Simulation summary

NaRuAs (P4/nmm), (001) surface / RPBE / ΔE_C (RPBE) 4.89 eV
WSi (P4/nmm), (110) surface / RPBE / ΔE_C (RPBE) 1.48 eV / ΔE_O (RPBE) -0.72 eV / DFT-RPBE ΔΔE_ads(C − O) 2.20 eV
CaZn (Cmcm), (010) surface / RPBE / ΔE_C (RPBE) 2.74 eV
Heusler Pd2TiSn (Fm-3m), (110) surface / RPBE / ΔE_C (RPBE) 1.951 eV / adsorption energy of CH3 calculated with the RPBE functional 0.42 eV / RPBE adsorption energy of C relative to that of CH3 1.53 eV
ZrTc (No. 221), (110) surface plane / RPBE / ΔE_C (RPBE) 0.481 eV / adsorption energy of CH3 calculated with the RPBE functional 0.15 eV / RPBE adsorption energy of C relative to that of CH3 0.33 eV
Re3B (Cmcm), (010) surface / RPBE / ΔE_C (RPBE) 1.58 eV
DyIrGe (Pnma), (101) surface / RPBE / ΔE_C (RPBE) 2.37 eV
Y2ThCo (Pnma), (031) surface, slab: large / RPBE / ΔE_C (RPBE) 0.73 eV / ΔE_O (RPBE) -3.35 eV / DFT-RPBE ΔΔE_ads(C − O) 4.082 eV